When MnPd2Li in Fm-3m is calculated with DFT (PBEsol), the mean density of states in a window of roughly ±0.2 eV centred on E_F is 0.295 states/eV per atom, the average v_F is 6.351 10⁵ m/s, the spin polarisation near the Fermi level is -3.49 % and the highest spin moment of any atom is 3.718 μB.